DFT results

We ran DFT (PBE) on Sn3GeO8 (C2/m) (-4.5% uniaxial strain along [100], other dimensions held) and found that its hole mass (harmonic mean over directions) is 2.686 m_e and its uniaxial stress, positive in tension is -10.37 GPa. We ran r2SCAN meta-GGA on Ca3Mn2O7 (Cmcm) and found that its hole mass (harmonic mean over directions) is 2.312 m_e and its largest spin moment on one atom is 2.641 μB. When InNbC$_2$ (P6$_3$mc, #186) is calculated with WC, the hole mass (harmonic mean over directions) is 0.697 m_e. When ordered Ge$_{0.5}$Si$_{0.5}$P (R3m, #160) is calculated with rev-vdW-DF2, the hole mass (harmonic mean over directions) is 0.506 m_e. When chromium arsenate (Cmcm, #63) is calculated with DFT (PBE) (remark: not the ground state), the hole mass (harmonic mean over directions) is 2.090 m_e and the largest spin moment on one atom is 2.988 μB. When ordered KLi$_4$Ta$_{0.5}$Nb$_{0.5}$O$_5$ (P1, #1) is calculated with optB88-vdW, the hole mass (harmonic mean over directions) is 2.292 m_e. We ran WC on a nanosheet of ordered GeS$_{0.5}$Se$_{0.5}$ (biaxial in-plane strain ε = -1%) and found that its hole mass (harmonic mean over directions) is 0.135 m_e, its energy relative to the unstrained cell is 1.998 meV/atom and its mean in-plane stress, positive in tension is -0.770 N/m. We ran r2SCAN meta-GGA on Be3CdS3Se (R3m) and found that its hole mass (harmonic mean over directions) is 0.514 m_e, its shear modulus (Hill average) is 42.24 GPa, its Young's modulus (Hill average) is 107.3 GPa, its elastic constant C11 is 133.6 GPa and its elastic constant C12 is 43.04 GPa. When CsLiSO (P3m1, #156) is calculated with DFT (PBE) (remark: doubtful), the hole mass (harmonic mean over directions) is 5.558 m_e. When Cd6SeSTe4 (P3) (ε_[1-100] = +2.4%, uniaxial) is calculated with DFT (PBE), the hole mass (harmonic mean over directions) is 0.160 m_e. We ran rev-vdW-DF2 on HfPtS$_4$ (P2/m, #10) (-1.2% (100) biaxial strain) and found that its hole mass (harmonic mean over directions) is 0.590 m_e, its energy relative to the unstrained cell is 2.824 meV/atom and its mean in-plane stress, positive in tension is -1.798 GPa. When InAg$_7$O$_4$ (R$\bar{3}$m, #166) is calculated with r2SCAN meta-GGA, the hole mass (harmonic mean over directions) is 0.359 m_e. When Cd$_2$ZnCl$_6$ (P$\bar{3}$m1, #164) (+1.5% strain applied along the [11$\bar{2}$0] axis) is calculated with DFT (PBE) (remark: doubtful), the hole mass (harmonic mean over directions) is 1.723 m_e. We ran rev-vdW-DF2 on Li$_5$F$_3$Cl$_2$ (R$\bar{3}$m, #166) (P = 3 GPa) and found that its hole mass (harmonic mean over directions) is 0.829 m_e. We ran PBE+D3(BJ) on ordered Ga$_{0.625}$Al$_{0.375}$S (P3m1, #156) (lattice fixed to that of Ga$_5$Al$_3$Se$_8$) and found that its hole mass (harmonic mean over directions) is 1.201 m_e. When InGa$_5$P$_6$ (Cm, #8) is calculated with DFT (PBE), the hole mass (harmonic mean over directions) is 0.237 m_e. We ran DFT (PBEsol) on a sheet of NaSbBr4 (remark: doubtful) and found that its hole mass (harmonic mean over directions) is 2.012 m_e. When Li$_{16}$Sb$_2$N$_8$O (R$\bar{3}$, #148) is calculated with mBJ, the hole mass (harmonic mean over directions) is 1.072 m_e. We ran DFT (PBEsol) on ordered Ta$_{0.75}$Nb$_{0.25}$N (C2, #5) (under +1.12% shear between [010] and [100]) and found that its hole mass (harmonic mean over directions) is 0.168 m_e, its energy relative to the unstrained cell is 1.020 meV/atom and its shear stress is 2.737 GPa. When ordered SrHf$_{0.5}$Ti$_{0.5}$O$_3$ (Amm2, #38) is calculated with PBEsol+U (remark: doubtful), the hole mass (harmonic mean over directions) is 1.278 m_e. When MoSnS4 (P-6m2) is calculated with r²SCAN+rVV10 (remark: doubtful: the gap is so narrow that the bands may be inverted), the hole mass (harmonic mean over directions) is 0.930 m_e. When Na2MnV3O8 (R3) is calculated with DFT (PBE) (remark: not the ground state; doubtful: the gap is so narrow that the bands may be inverted), the hole mass (harmonic mean over directions) is 2.862 m_e. When B$_3$N$_2$P (Imm2, #44) (+0.8% strain applied along the [100] axis) is calculated with GFN1-xTB (tight binding) (remark: doubtful), the hole mass (harmonic mean over directions) is 0.473 m_e. We ran PBE+D3(BJ) on beta-Si3N4 (P63/m) (+1% biaxial strain in the (10-10) plane, other dimensions held) and found that its hole mass (harmonic mean over directions) is 0.985 m_e.